Simulation summary

crystal	system	theory	remark	migration energy E_m parallel to [1 -1 0] [eV]
TiO2	F migration by the interstitial mechanism, rutile, charge +1	RPA+ on HSE06's orbitals	At the highest saddle the closed shell isn't the lowest electronic state; this method missed its lab check	2.47